Calculated properties

hcp Ru(0001) with a N coverage of 7.9 atoms/nm², randomly deposited and annealed, arithmetic mean, n = 2 samples, simulation cell 101 Å² in area by r²SCAN => mean Ru-N bond length between added atoms and the substrate 1.92 Å